Simulation summary

With transition-state theory on rev-vdW-DF2//r2SCAN+rVV10, we obtain for MoCl5 adsorbed on a full inhibitor layer of butanethiol (bound by BuSH → C4H9S* + ½ H2; 6.1 per nm²) on clean copper (111) surface (slab cell with a surface area of 1.48 nm²) (remark: not checked against measurements; the adsorbed precursor is ionized, so this holds only at about one per cell; with estimated vibrations) a Arrhenius activation energy of molecular desorption (400 °C) of 0.91 eV, a log10 of the rate constant of molecular desorption in s⁻¹ (250 °C) of 8.0, a log10 of the rate constant of molecular desorption in s⁻¹ (400 °C) of 10.0 and a log10 of the rate constant of molecular desorption in s⁻¹ (550 °C) of 11.2.
With HSE06 hybrid DFT, we obtain for a Si dangling-bond trap with three C back-bonds near the nitridated SiO2/4H-SiC interface on the polar faces (0.7 Å into the 4H-SiC from interface 1, the Si face, (0001), of 4H-SiC against nitrided SiO2, total charge 0, reaction: Si• + HF → Si-F + H) (remark: one path at one site in one model; the reactants have a lower arrangement; the products have a lower arrangement; not checked against measurements) a reaction energy (final less initial state) of -0.05 eV.
Calculations on gaseous Bi(vinyl)3 (name: trivinylbismuth) with ωB97M-V//ωB97X-D3(BJ) yield a Bi 6p share of the orbital emptied by vertical ionization of 49 %, a C 2p share of the orbital emptied by vertical ionization of 30 %, a Bi 6s share of the orbital emptied by vertical ionization of 11 %, a H 1s share of the orbital emptied by vertical ionization of 5 % and a root-mean-square radius of the orbital emptied by vertical ionization of 2.1 Å.
With ωB97M-V/SMD//B3LYP-D4 with no outer waters, we obtain for [SnCl2(OH)4]²⁻ dissolved in water (octahedral, spin multiplicity 1) a Wiberg bond order from Sn to Cl of 0.50, a lowest Wiberg bond order from Sn to hydroxide of 0.52 and a highest Wiberg bond order from Sn to hydroxide of 0.54.
With r2SCAN with HSE06 band edges, we obtain for substitutional arsenic on the aluminum site in wurtzite aluminium nitride (remark: the host's gap may be too narrow) a transition level above valence band (+2/0) of 3.27 eV and a transition level below conduction band (+2/0) of 2.33 eV.
With r2SCAN on r2SCAN+rVV10 geometries, we obtain for a freestanding ZrO2 membrane with (001) faces and 2 cation layers, derived from the polar oIII polymorph (Pca2_1) (polar c axis, in-plane lattice parameters relaxed, as-cut surface areas, clean surfaces, faces labeled by the as-cut polarization) (remark: not checked against measurements; the film left that phase as it relaxed, and what it became depends on the search) an excess energy per surface area (mean of both faces, relative to the crystal) of 0.761 J/m², an energy relative to the bulk monoclinic (P21/c) phase of 683.8 meV per cation and a vacuum level at the polarization's positive face minus that at its negative face of 0.00 eV.
With B3LYP-D4/C-PCM, we obtain for the third transition state in the aqueous cleavage of the Ge-O bond of GeF3-OSiH3 (a cluster model of SiGe's oxide) by HF with H3O⁺ (3 further explicit waters, etchant at 1 mol/L, its parts already together, associative path; at this point: H transfer) a Ge-O distance (bond to the leaving group) of 1.901 Å and a magnitude of the imaginary frequency of 410 cm-1.
Calculations on the reaction Si-O + H2S → Si-SH + H-O of one molecule with one Si-O bond in SiO2 in non-crystalline form (3 typical bonds, averaged) with PBE0-D3(BJ) on r2SCAN+rVV10 geometries (remark: barely checked against measurements; a learned potential made the glass; probably about 0.2 eV too low, to judge by coupled cluster on molecules) yield a transition-state energy (relative to the free gas and the empty glass) of 2.00 eV and an activation barrier (from the molecule's lowest state beside the bond) of 2.09 eV.